crystal & space group & functional & result \\
\hline
CeIrGeH & P-6m2 & DFT (r2SCAN) & magnitude of the H quadrupole coupling constant 0.042 MHz; highest pure quadrupole resonance frequency of hydrogen 0.031 MHz \\
Mo$_4$NbW$_5$ & P4/mmm & DFT (r2SCAN) & average Bader volume of Nb 13.9 Å^3; average Bader volume of W 17.1 Å^3; average Bader volume of Mo 15.1 Å^3 \\
MgAg2Ga8 & C2/m & DFT (r2SCAN) & real part of the relative permittivity at 633 nm -18; optical dielectric constant (imaginary part, 633 nm) 26 \\
CsOsIrP2 & I-4m2 & DFT (r2SCAN) & average Bader volume of Cs 33.9 Å^3; average Bader volume of Os 19.1 Å^3; average Bader volume of Ir 19.9 Å^3; average Bader volume of P 20.6 Å^3 \\